First-principles data

1. 4H-SiC (space group P6$_3$mc), Y at the Si position, 4H structure, k site of the Si sublattice, defect charge -1, phonon-carrier scattering excluded, isotropic average: HSE06 (partly with r2SCAN force constants) + T-matrix and Boltzmann transport (remark: the same calculation in r2SCAN missed its lab check on dopants that give free carriers; the defect's scattering is probably a little low; rough, as it's largely extrapolated to long waves; from a small supercell, whose images affect the defect strongly) phononic thermal conductivity at 300 K with 1 × 10²¹ defects per cubic centimetre 55.5 W/m-K
2. diamond-cubic Ge, interstitial Au atom, N$_{defect}$ = 1e20 cm^-3, charge state +1, free-carrier scattering omitted: HSE06 (partly with r2SCAN force constants) + T-matrix and Boltzmann transport (remark: the same calculation in r2SCAN missed its lab check on dopants that give free carriers; rough, as an atom is too loosely held to be harmonic) κ$_{lat}$ at 300 K with defect-induced IFC changes alone (defect mass set to zero) 38.3 W/m-K
3. beta-Ga$_2$O$_3$ (space group C2/m), Cr at the Ga position, octahedral Ga site, neutral, 3 unpaired electrons, averaged over directions: r2SCAN + T-matrix and Boltzmann transport (remark: this method missed its lab check; leaves out scattering by the defect's spin or reorientation) lattice thermal conductivity at 300 K for a defect concentration of 1 × 10¹⁷ cm⁻³ 18.7 W/m-K, κ$_L$ at 300 K with 1 × 10¹⁸ defects/cm³ 18.7 W/m-K, lattice thermal conductivity at 300 K for a defect concentration of 1 × 10¹⁹ cm⁻³ 18.7 W/m-K, lattice heat conductivity for 1 × 10²⁰ defects per cubic centimetre at 300 K 18.3 W/m-K, phononic thermal conductivity at 300 K with 1 × 10²¹ defects per cubic centimetre 15.7 W/m-K
4. zinc-blende InP (space group F$\bar{4}$3m), Te at the P position, N$_{defect}$ = 1e20 cm^-3, charge state +1, free-carrier scattering omitted: r2SCAN + T-matrix and Boltzmann transport (remark: this method missed its lab check on dopants that give free carriers; the defect's scattering is probably a little low) lattice thermal conductivity κ$_L$ at 300 K for a boundary mean free path of 20 nm 3.92 W/m-K, lattice thermal conductivity κ$_L$ at 300 K for a boundary mean free path of 100 nm 8.59 W/m-K, lattice thermal conductivity κ$_L$ at 300 K for a boundary mean free path of 1000 nm 15.9 W/m-K
5. m-HfO$_2$, Na at the Hf position, charge state -3, free-carrier scattering neglected, directionally averaged: HSE06 (partly with r2SCAN force constants) + T-matrix and Boltzmann transport (remark: the same calculation in r2SCAN missed its lab check on dopants that give free carriers; the defect's scattering is probably a little low; the host's anharmonic force constants fit less well than usual) lattice thermal conductivity at 300 K for a defect concentration of 1 × 10¹⁷ cm⁻³ 13.1 W/m-K, κ$_L$ at 300 K with 1 × 10¹⁸ defects/cm³ 13.0 W/m-K, lattice thermal conductivity at 300 K for a defect concentration of 1 × 10¹⁹ cm⁻³ 12.7 W/m-K, lattice heat conductivity for 1 × 10²⁰ defects per cubic centimetre at 300 K 10.4 W/m-K, phononic thermal conductivity at 300 K with 1 × 10²¹ defects per cubic centimetre 5.31 W/m-K
6. cubic BAs (space group F$\bar{4}$3m), Cr at the B position, 1×10^20 uncharged defects per cm³, each with 3 unpaired electrons: PBEsol (partly with r2SCAN force constants) + T-matrix and Boltzmann transport (remark: the same calculation in r2SCAN missed its lab check; leaves out scattering by the defect's spin or reorientation; from a small supercell, whose images affect the defect strongly; rough, as an atom is too loosely held to be harmonic) lattice thermal conductivity at 300 K with defect scattering from the mass difference only 354 W/m-K, phonon thermal conductivity at 300 K with defect-induced force-constant changes but no mass difference 64.2 W/m-K
7. periclase (MgO), Sb at the Mg position, N$_{defect}$ = 1e20 cm^-3, charge state +3, free-carrier scattering omitted: PBEsol (partly with r2SCAN force constants) + T-matrix and Boltzmann transport (remark: the same calculation in r2SCAN missed its lab check on dopants that give free carriers; the defect's scattering is probably a little low) phonon thermal conductivity at 300 K with defect-induced force-constant changes but no mass difference 43.2 W/m-K
8. zinc-blende GaAs (space group F-43m), interstitial O, charge -2, no free-carrier scattering, 1e20 defects/cm³: r2SCAN + T-matrix and Boltzmann transport (remark: this method missed its lab check on dopants that give free carriers; the defect's scattering is probably a little low) κ$_{lat}$ at 300 K with defect-induced IFC changes alone (defect mass set to zero) 23.3 W/m-K
9. zinc-blende AlAs (space group F$\bar{4}$3m), Cl at the As position, N$_{defect}$ = 1e20 cm^-3, charge state +2, free-carrier scattering omitted: r2SCAN + T-matrix and Boltzmann transport (remark: this method missed its lab check on dopants that give free carriers; the defect's scattering is probably a little low; rough, as an atom is too loosely held to be harmonic) lattice thermal conductivity κ$_L$ at 300 K for a boundary mean free path of 20 nm 7.07 W/m-K, lattice thermal conductivity κ$_L$ at 300 K for a boundary mean free path of 100 nm 14.8 W/m-K, lattice thermal conductivity κ$_L$ at 300 K for a boundary mean free path of 1000 nm 22.1 W/m-K
10. wurtzite AlN, Ca at the Al position, N$_{defect}$ = 1e20 cm^-3, charge state -1, free-carrier scattering omitted: HSE06 (partly with r2SCAN force constants) + T-matrix and Boltzmann transport (remark: the same calculation in r2SCAN missed its lab check on dopants that give free carriers; the defect's scattering is probably a little low) in-plane (⊥ c) lattice thermal conductivity at 300 K 164 W/m-K, c-axis lattice thermal conductivity κ$_L$ at 300 K 155 W/m-K
11. cubic diamond (C), Cr substitutional, neutral defect with 2 unpaired electrons: PBEsol (partly with r2SCAN force constants) + T-matrix and Boltzmann transport (remark: the same calculation in r2SCAN missed its lab check; leaves out scattering by the defect's spin or reorientation; from a small supercell, whose images affect the defect strongly) lattice thermal conductivity at 300 K for a defect concentration of 1 × 10¹⁷ cm⁻³ 2290 W/m-K, κ$_L$ at 300 K with 1 × 10¹⁸ defects/cm³ 2150 W/m-K, lattice thermal conductivity at 300 K for a defect concentration of 1 × 10¹⁹ cm⁻³ 1510 W/m-K, lattice heat conductivity for 1 × 10²⁰ defects per cubic centimetre at 300 K 570 W/m-K
12. α-Al2O3 (space group R-3c), Sr on Al's site, charge -1, Sr relaxed off the site, no free-carrier scattering, 1e20 defects/cm³, averaged over directions: r2SCAN + T-matrix and Boltzmann transport (remark: this method missed its lab check on dopants that give free carriers) lattice thermal conductivity at 300 K with defect scattering from the mass difference only 32.4 W/m-K
13. cubic AlSb, P at the Sb position, charge state q = 0: PBEsol (partly with r2SCAN force constants) + T-matrix and Boltzmann transport (remark: the same calculation in r2SCAN missed its lab check) lattice thermal conductivity at 300 K for a defect concentration of 1 × 10¹⁷ cm⁻³ 40.7 W/m-K, κ$_L$ at 300 K with 1 × 10¹⁸ defects/cm³ 40.3 W/m-K, lattice thermal conductivity at 300 K for a defect concentration of 1 × 10¹⁹ cm⁻³ 37.4 W/m-K, lattice heat conductivity for 1 × 10²⁰ defects per cubic centimetre at 300 K 25.7 W/m-K, phononic thermal conductivity at 300 K with 1 × 10²¹ defects per cubic centimetre 10.7 W/m-K
14. Si-I, Cr substitutional, 1×10^20 uncharged defects per cm³, each with 2 unpaired electrons: r2SCAN + T-matrix and Boltzmann transport (remark: this method missed its lab check; leaves out scattering by the defect's spin or reorientation) lattice thermal conductivity κ$_L$ at 300 K for a boundary mean free path of 20 nm 13.0 W/m-K, lattice thermal conductivity κ$_L$ at 300 K for a boundary mean free path of 100 nm 24.8 W/m-K, lattice thermal conductivity κ$_L$ at 300 K for a boundary mean free path of 1000 nm 41.3 W/m-K
15. ZnInGaO$_4$ (space group R3m), Ge at the In position, ordered cell, q = +1, no phonon-electron scattering, isotropic average: r2SCAN + T-matrix and Boltzmann transport (remark: this method missed its lab check on dopants that give free carriers; the defect's scattering is probably a little low; the real, disordered material conducts heat much less well) lattice thermal conductivity at 300 K for a defect concentration of 1 × 10¹⁷ cm⁻³ 24.8 W/m-K, κ$_L$ at 300 K with 1 × 10¹⁸ defects/cm³ 24.7 W/m-K, lattice thermal conductivity at 300 K for a defect concentration of 1 × 10¹⁹ cm⁻³ 24.5 W/m-K, lattice heat conductivity for 1 × 10²⁰ defects per cubic centimetre at 300 K 22.9 W/m-K, phononic thermal conductivity at 300 K with 1 × 10²¹ defects per cubic centimetre 16.7 W/m-K
16. zinc-blende ZnSe (space group F$\bar{4}$3m), B at the Zn position, N$_{defect}$ = 1e20 cm^-3, charge state +1, free-carrier scattering omitted: HSE06 (partly with r2SCAN force constants) + T-matrix and Boltzmann transport (remark: the same calculation in r2SCAN missed its lab check on dopants that give free carriers) lattice thermal conductivity at 300 K with defect scattering from the mass difference only 15.7 W/m-K
17. zinc-blende BN, Mg at the B position, N$_{defect}$ = 1e20 cm^-3, charge state -1, free-carrier scattering omitted: PBEsol (partly with r2SCAN force constants) + T-matrix and Boltzmann transport (remark: the same calculation in r2SCAN missed its lab check on dopants that give free carriers; the defect's scattering is probably a little low) lattice thermal conductivity κ$_L$ at 300 K for a boundary mean free path of 20 nm 56.7 W/m-K, lattice thermal conductivity κ$_L$ at 300 K for a boundary mean free path of 100 nm 135 W/m-K, lattice thermal conductivity κ$_L$ at 300 K for a boundary mean free path of 1000 nm 242 W/m-K
18. beta-Si3N4 (space group P63/m), Ge on Si's site, neutral, 1e20 defects/cm³: r2SCAN + T-matrix and Boltzmann transport (remark: this method missed its lab check; this method makes the pure crystal's conductivity far too high) in-plane (⊥ c) lattice thermal conductivity at 300 K 83.7 W/m-K, c-axis lattice thermal conductivity κ$_L$ at 300 K 155 W/m-K
19. bixbyite In2O3 (space group Ia-3), Ga on In's site, S6-symmetric In site, neutral, 1e20 defects/cm³: HSE06 (partly with r2SCAN force constants) + T-matrix and Boltzmann transport (remark: the same calculation in r2SCAN missed its lab check) lattice thermal conductivity at 300 K with defect scattering from the mass difference only 12.6 W/m-K, phonon thermal conductivity at 300 K with defect-induced force-constant changes but no mass difference 12.6 W/m-K
20. cubic GaP, C at the Ga position, charge state -1, off-center C, free-carrier scattering neglected, defect concentration 1×10²⁰ cm⁻³: PBEsol (partly with r2SCAN force constants) + T-matrix and Boltzmann transport (remark: the same calculation in r2SCAN missed its lab check on dopants that give free carriers; the defect's scattering is probably a little low; from a small supercell, whose images affect the defect strongly) phonon thermal conductivity at 300 K with defect-induced force-constant changes but no mass difference 36.8 W/m-K
21. wurtzite InN (space group P63mc), P on In's site, charge +2, no free-carrier scattering, 1e20 defects/cm³, averaged over directions: HSE06 (partly with r2SCAN force constants) + T-matrix and Boltzmann transport (remark: the same calculation in r2SCAN missed its lab check on dopants that give free carriers) lattice thermal conductivity at 300 K with defect scattering from the mass difference only 79.5 W/m-K